We ran r2SCAN+rVV10 shifted to the HSE06 gap on Sc(NO3)2(OH)·3H2O [P-1, triclinic] and found that its index of refraction at 589 nm for light polarized 38° from the c-axis is 1.45, its refractive index for 589 nm light polarised at an angle of 37° to the b-axis is 1.67 and its n (λ = 589 nm, E at 32° to a) is 1.73.
When YAl [Pbcm, orthorhombic] is calculated with r2SCAN, the bulk resistivity times mean free path along the axis where the product is largest is 55.0 ×10⁻¹⁶ Ω m².
We ran r2SCAN on La2(CN2)NBr [Cmmm, orthorhombic] and found that its Bader volume averaged over La sites is 20.5 Å3, its Bader volume averaged over C sites is 6.7 Å3, its Bader volume averaged over N sites is 16.8 Å3 and its Bader volume averaged over Br sites is 33.6 Å3.
When Ti2Pd2Au2InAl [P-4m2, tetragonal] is calculated with r2SCAN, the Bader volume averaged over Ti sites is 10.3 Å3, the Bader volume averaged over Pd sites is 20.2 Å3, the Bader volume averaged over Au sites is 23.0 Å3, the Bader volume averaged over In sites is 17.1 Å3 and the Bader volume averaged over Al sites is 7.3 Å3.
We ran r2SCAN+rVV10 on Au2InGaTe4 [I-4, tetragonal] and found that its imaginary dielectric function ε_2 (interband only) at 0.5 eV is 3.7, its imaginary dielectric function ε_2 (interband only) at 0.75 eV is 3.9, its imaginary dielectric function ε_2 (interband only) at 1 eV is 4.7, its imaginary dielectric function ε_2 (interband only) at 1.25 eV is 7.1, its imaginary dielectric function ε_2 (interband only) at 1.5 eV is 13 and its imaginary dielectric function ε_2 (interband only) at 2 eV is 9.7.
When SrPdZnGe2 [I-4m2, tetragonal] is calculated with r2SCAN, the real part of the dielectric constant at a wavelength of 633 nm is 4.2 and the imaginary dielectric function ε_2(633 nm) is 12.
When Ca2LaSnO [P4/mmm, tetragonal] is calculated with r2SCAN, the Drude plasma energy ħΩ_p is 3.07 eV, the r.m.s. Fermi speed is 3.83 ×10⁵ m/s, the bulk resistivity × electron mean free path is 21.3 ×10⁻¹⁶ Ω m², the smallest intraband plasma frequency is 3.02 eV, the Drude plasma energy (maximum over directions) is 3.17 eV and the electrical resistivity times electron mean free path (ρ·λ) for transport along the best axis is 19.4 ×10⁻¹⁶ Ω m².
When LaPt2ZnGa2 [P-3m1, trigonal] is calculated with r2SCAN, the unscreened Drude ħω_p is 5.27 eV, the minimum unscreened plasma energy over polarizations is 2.37 eV, the lowest plasmon energy is 13.72 eV, the −ε_1/ε_2 at 633 nm is 0.18, the solar absorptance at zero transmittance is 38 % and the luminous transmittance of a 10 nm thick film is 33 %.
We ran r2SCAN+rVV10 on TlCdAsTe3 [P2_1/m, monoclinic] and found that its Bader volume averaged over Tl sites is 31.3 Å3, its Bader volume averaged over Cd sites is 21.0 Å3, its Bader volume averaged over As sites is 21.3 Å3 and its Bader volume averaged over Te sites is 38.0 Å3.
We ran r2SCAN on NH4Ge3O4(BO4) [P-1] and found that its average Bader charge of N is -1.17 e, its average Bader charge of H is 0.51 e, its average Bader charge of Ge is 2.52 e, its average Bader charge of B is 2.44 e and its average Bader charge of O is -1.36 e.
We ran r2SCAN on La2RhPtGe4 [Amm2] and found that its Bader volume averaged over La sites is 22.1 Å3, its Bader volume averaged over Rh sites is 20.1 Å3, its Bader volume averaged over Pt sites is 23.3 Å3 and its Bader volume averaged over Ge sites is 19.9 Å3.
We ran r2SCAN on Mg2AlTaN4 [Pmn21] and found that its cohesion energy calculated with SO coupling is 5.56 eV/atom.
We ran r2SCAN on HoRuB2 [Pnma, orthorhombic] and found that its CIELAB lightness L* is 77, its CIE 1976 a* coordinate is -2, its b* is 9 and its C*_ab is 9.
We ran r2SCAN on WFeNi2 [I-4m2, tetragonal] and found that its imaginary dielectric function ε_2 (interband only) at 3 eV is 31 and its imaginary dielectric function ε_2 (interband only) at 5 eV is 11.
When RbAgUTe3 [Cmcm, orthorhombic] is calculated with r2SCAN+rVV10, the electron occupation of the 4p subshell per rubidium atom is 6.0, the occupied Rb 4p band center relative to the valence band maximum is -11.16 eV, the electron occupation of the 4d subshell per silver atom is 9.8, the occupied Ag 4d band center relative to the valence band maximum is -4.19 eV, the electron occupation of the 6d subshell per uranium atom is 2.5 and the electron occupation of the 5f subshell per uranium atom is 3.0.
We ran r2SCAN+rVV10 on SmYbSe3 [Cmcm, orthorhombic] and found that its average interband ε₂ between 800 and 2500 nm is 5.6.
When Na2RaFeV2O8 [C2/m] is calculated with r2SCAN+U, the average iron spin moment with its induced spin polarisation included is 4 μ_B.
We ran r2SCAN on Zr5PdZn4 [P4/mmm, tetragonal] and found that its average interband ε₂ between 800 and 2500 nm is 39.
When NbAl12 [Im-3, cubic] is calculated with r2SCAN, the Drude plasma energy ħΩ_p is 3.58 eV, the r.m.s. Fermi speed is 3.93 ×10⁵ m/s and the bulk resistivity × electron mean free path is 16.9 ×10⁻¹⁶ Ω m².
We ran r2SCAN on Sc2HfB6 [P6/mmm, hexagonal] and found that its K_0 is 216 GPa.
We ran r2SCAN+rVV10 on RbZnPuSe3 [Cmcm] and found that its nearest-neighbour Zn–Se distance is 2.42 Å, its nearest-neighbour Pu–Se distance is 2.92 Å and its nearest-neighbour Rb–Se distance is 3.44 Å.
When PtGa2Br8 [C2/m, monoclinic] is calculated with r2SCAN+rVV10, the density-of-states mass of conduction electrons is 9.6 mₑ, the conduction band effective density of states N_c at 300 K is 7.4e+20 cm⁻³, the energy distance from the lowest conduction band to the next is 1.21 eV, the hole effective mass m_h* is 6.6 mₑ, the m*_DOS,h is 10 mₑ and the N_v at 300 K is 8.2e+20 cm⁻³.
When Ca2Pd3Sn2 [C2/m, monoclinic] is calculated with r2SCAN, the bulk resistivity times mean free path along the axis where the product is largest is 36.6 ×10⁻¹⁶ Ω m².
When CrSnMoO6 [P4_2nm, tetragonal] is calculated with r2SCAN+U, the theoretical electronic band gap is 1.45 eV.